Simulation summary

## LiEuP [P6₃/mmc, no. 194]
PBE results
largest atomic moment: 6.78 μB
magnetisation: 1.34 T
size of the spin polarisation at Fermi level: 100 %
lead of parallel spins over the best other order: 25 meV per magnetic atom

## BeFeF₄ [I4₁/amd, no. 141]
r²SCAN+U results
largest atomic moment: 3.57 μB
magnetisation: 0.00 T
lead of parallel spins over the best other order: -7 meV per magnetic atom

## Li2Mn2(SO4)3 [Fmm2]
r²SCAN+U results
largest atomic moment: 4.23 μB
magnetisation: 0.00 T
lead of parallel spins over the best other order: -4 meV per magnetic atom

## Ti₂Ta₃Pt₃ [P6₃/mcm, no. 193]
r²SCAN results
remark: the magnetic order is undecided
largest atomic moment: 0.31 μB
magnetisation: 0.14 T
size of the spin polarisation at Fermi level: 24 %
lead of parallel spins over the best other order: 4 meV per magnetic atom

## LiV₂F₆ [R3, no. 146]
r²SCAN+U results
largest atomic moment: 2.10 μB
magnetisation: 0.56 T
lead of parallel spins over the best other order: 4 meV per magnetic atom

## FeWF6 [P-1]
r²SCAN+U results
largest atomic moment: 3.45 μB
magnetisation: 0.21 T
lead of parallel spins over the best other order: -25 meV per magnetic atom

## cubic perovskite PbMoO3 [Pm-3m]
r²SCAN results
largest atomic moment: 0.84 μB
magnetisation: 0.00 T
size of the spin polarisation at Fermi level: 0.0 %

## ScZrAl2 [P4/mmm]
r²SCAN results
remark: the magnetic order is undecided
largest atomic moment: 0.30 μB
magnetisation: 0.12 T
size of the spin polarisation at Fermi level: 4 %
lead of parallel spins over the best other order: 3 meV per magnetic atom